Simulation summary

rev-vdW-DF2//r2SCAN+rVV10 predicts that the reaction NH3(g) → NH2* + H* (dissociative adsorption) at two bonded surface atoms (bare Si and bare Si) on otherwise H-passivated Si(110) surface (1.25 nm² supercell) (remark: r2SCAN+rVV10 missed its lab check on barriers) has a forward reaction barrier from the adsorbed state of 1.01 eV, a transition-state energy relative to the separated reactants of -0.42 eV and a reverse activation barrier Ea(rev) of 1.83 eV. rev-vdW-DF2//r2SCAN+rVV10 gives the etch step (*O)2HfF2 + HCl(g) → (*O)HfClF2···*OH (HCl adding across the Hf-O back bond; once the site has reacted with 1 HF; Hf in place of the reacting Si atom; the site also has a dative bond to *OH) on α-cristobalite SiO2(101) with 4.9 single silanols per nm² (1.63 nm² cell) (remark: r2SCAN+rVV10 missed its lab check on barriers) a ΔE‡ relative to the adsorbed reactants of 0.19 eV, a transition-state energy relative to the separated reactants of -0.19 eV, a backward barrier of 0.26 eV and an overall activation barrier ΔE‡ (largest uphill difference between any state and a subsequent one) of 0.19 eV.